Computed values

compound & system & functional & electron affinity [eV] \\
\hline
Sr₂SbBr & thin (001)-oriented layer, film thickness ~10 Å, {100}-oriented with respect to the parent cubic axes, As in place of the outermost Sb & hybrid DFT (HSE06) & 2.13 \\
MgSnAt4 & sheet & DFT (r2SCAN) & 3.36 \\